{"formula": "Cu2AuVSe4", "sg": "P-42c", "xc": "Boltzmann equation in r2SCAN", "r2SCAN BTE coherent share of κ_lat at 300 K [%]": 3.87, "mean phonon Γ/ω at 300 K (r2SCAN BTE) [%]": 2.36, "lattice thermal conductivity (κxx + κyy + κzz)/3 at 300 K (r2SCAN, BTE) [W/m·K]": 1.93}
{"formula": "monoclinic ZnSi2PN5", "sg": "P2_1, No. 4", "xc": "Boltzmann equation in r2SCAN", "r2SCAN BTE coherent share of κ_lat at 300 K [%]": 0.94, "lattice thermal conductivity anisotropy ratio κ_max/κ_min at 300 K (BTE, r2SCAN)": 1.88, "smallest eigenvalue of the κL tensor at 300 K (r2SCAN-BTE) [W/m·K]": 22.50, "mean phonon Γ/ω at 300 K (r2SCAN BTE) [%]": 0.53, "lattice thermal conductivity (κxx + κyy + κzz)/3 at 300 K (r2SCAN, BTE) [W/m·K]": 34.56, "isotropically averaged lattice contribution to the thermal conductivity for a crystallite size of 20 nm at 300 K (DFT, r2SCAN) [W/m·K]": 4}
{"formula": "stannite-type Cu2HgGeS4", "xc": "Boltzmann equation in r2SCAN", "r2SCAN BTE coherent share of κ_lat at 300 K [%]": 6.71, "lattice thermal conductivity anisotropy ratio κ_max/κ_min at 300 K (BTE, r2SCAN)": 1.86, "smallest eigenvalue of the κL tensor at 300 K (r2SCAN-BTE) [W/m·K]": 1.14, "mean phonon Γ/ω at 300 K (r2SCAN BTE) [%]": 3.52, "lattice thermal conductivity (κxx + κyy + κzz)/3 at 300 K (r2SCAN, BTE) [W/m·K]": 1.79}
{"formula": "corundum-type Mg4Ta2O9", "sg": "P-3c1, No. 165", "xc": "Boltzmann equation in r2SCAN", "r2SCAN BTE coherent share of κ_lat at 300 K [%]": 6.66, "lattice thermal conductivity anisotropy ratio κ_max/κ_min at 300 K (BTE, r2SCAN)": 1.13, "smallest eigenvalue of the κL tensor at 300 K (r2SCAN-BTE) [W/m·K]": 7.55, "mean phonon Γ/ω at 300 K (r2SCAN BTE) [%]": 1.62, "lattice thermal conductivity (κxx + κyy + κzz)/3 at 300 K (r2SCAN, BTE) [W/m·K]": 7.87}